Crystal	System	Method	Remark	Result
monoclinic gallium(III) oxide	complex of the H interstitial and a Ca-on-Ga substitution (H_i–Ca_Ga), lowest-energy structure taken separately for each charge	DD-r2SCAN	not checked against measurements	Ω_rel at q = 0 13.2 Å3; formation energy sensitivity to equibiaxial tensile strain in the (001) plane for the defect with charge 0, ∂E_form/∂ε -277 meV/%; dE_f/dε (uniaxial stress ∥ [100], tensile ε > 0, q = 0) -87 meV/%
monoclinic zirconium dioxide	complex of a Sc-on-Zr substitution and a C-on-O substitution (ScZr–CO), lowest-energy structure taken separately for each charge	r2SCAN	the pair may not be bound; not checked against measurements	relaxation volume ΔV_rel of the -3 charge state, Fermi energy at the valence band edge 12.5 Å3; relaxation volume for q = -3, E_F at the CBM 12.1 Å3; dΔE_f/dε for (001) in-plane biaxial strain (positive in tension), q = -3, ε_F = 0 at the VBM -193 meV/%; strain coefficient of the formation energy for uniaxial stress along [100], tension positive, charge state q = -3, E_F = VBM -183 meV/%
ferroelectric orthorhombic hafnia	complex of an Y-on-Hf substitution and a F-on-O substitution (YHf–FO), lowest-energy structure taken separately for each charge	HSE06	not checked against measurements	relaxation volume ΔV_rel of the +1 charge state, Fermi energy at the valence band edge 7.4 Å3; relaxation volume for q = +1, E_F at the CBM 8.8 Å3
silicon	complex of the Cr interstitial and a Ga substitutional (Cr_i–Ga_Si), lowest-energy structure taken separately for each charge	r2SCAN	-	relaxation volume ΔV_rel of the +1 charge state, Fermi energy at the valence band edge 9.7 Å3; relaxation volume for q = +1, E_F at the CBM 6.8 Å3; minimum dE_f/dε over defect orientations for biaxial tensile strain in the (001) plane, q = +1, E_F at the VBM -92 meV/%; biaxial strain coefficient of the defect formation energy ((001) plane, tensile positive), highest value over all orientations, charge state +1, Fermi energy at the valence-band edge -38 meV/%; dE_f/dε for uniaxial stress ∥ [110] (ε > 0 in tension, q = +1, E_F = E_VBM, min. over orientations) -50 meV/%; upper limit over orientations of the formation energy vs. tensile strain slope, uniaxial stress along [110], charge +1, Fermi energy at the valence band edge -2 meV/%